DFT results

FeNb₂TaZr₂ [C2/m] was studied in TPSS (remark: doubtful: it includes the strain energy of another functional's geometry), where its formation enthalpy equals -0.05 eV per atom.
Within PET-OMAD-S (machine-learned potential), CsPbIBr2 [Cmc21] is found to have a formation enthalpy of -1.32 eV per atom.
Zr3Ni [Cmcm] was studied in DFT-PBEsol, where its formation enthalpy equals -0.25 eV per atom.
La₄SrSe₅ [I4/mmm] was studied in MS-B86bl (remark: doubtful: it includes the strain energy of another functional's geometry), where its formation enthalpy equals -2.00 eV per atom.
Ba2Cu2O3 [C2/m] was studied in rVV10 (remark: doubtful: it includes the strain energy of another functional's geometry), where its formation enthalpy equals -1.86 eV per atom.
Within DFT-PBEsol, Ga₂HfY₂ [P4/mbm] is found to have a formation enthalpy of -0.49 eV per atom.
GaCoMo [F4̄3m] was studied in DFT-HSE06 (remark: doubtful: it includes the strain energy of another functional's geometry), where its formation enthalpy equals 0.10 eV per atom.
Within PET-OMat-S (machine-learned potential), ZnCa [R3̄m] is found to have a formation enthalpy of -0.20 eV per atom.
PtRu₆Ta₅ [Immm] was studied in MACE-MPA-0 (machine-learned potential), where its formation enthalpy equals -0.41 eV per atom.
Within PET-OMAD-S (machine-learned potential), Ag5Au3Sn [Imm2] is found to have a formation enthalpy of -0.05 eV per atom.
ZnHgBe₂SeTe₃ [Pmm2] was studied in DFT-r2SCAN, where its formation enthalpy equals -0.46 eV per atom.
MoNb₃Ta [P1̄] was studied in DFT-r2SCAN, where its formation enthalpy equals -0.07 eV per atom.
AlCdSbSe [R3m] was studied in DFT-HSE06, where its formation enthalpy equals -0.56 eV per atom.
Within TM, 2H-barium nickelate [P6₃/mmc] is found to have a formation enthalpy of -1.88 eV per atom.
Within DFT-r2SCAN, Pt₃Ru [P4/mmm] is found to have a formation enthalpy of -0.02 eV per atom.
Within DFT-r2SCAN, AuCuNi₆Hf₈ [Cm] is found to have a formation enthalpy of -0.44 eV per atom.
Pd2Au7CuSn6 [Pm] was studied in DFT-HSE06, where its formation enthalpy equals -0.18 eV per atom.
Within DFT (LDA), SnPt2O6 [C2/m] is found to have a formation enthalpy of -1.14 eV per atom.
Within PET-OMAD-S (machine-learned potential), Si₈C₂Sn₃Ge₃ [C2] is found to have a formation enthalpy of 0.26 eV per atom.
SnCr₄Nb₄ [Imm2] was studied in DFT (LDA) (remark: doubtful: it includes the strain energy of another functional's geometry), where its formation enthalpy equals 0.14 eV per atom.
Within HSE06+D3(BJ), Ta₄Se₃S₅ [Cm] is found to have a formation enthalpy of -1.11 eV per atom.
LiNa₃Fr₄Te₄ [I4̄2m] was studied in PET-MAD-S 1.6 (machine-learned potential), where its formation enthalpy equals -1.16 eV per atom.
CuLaMgAsP [Cm] was studied in PET-MAD-S 1.6 (machine-learned potential), where its formation enthalpy equals -1.03 eV per atom.
InPd₇Sb₂ [I4/mmm] was studied in DFT-HSE06 (remark: doubtful: it includes the strain energy of another functional's geometry), where its formation enthalpy equals -0.63 eV per atom.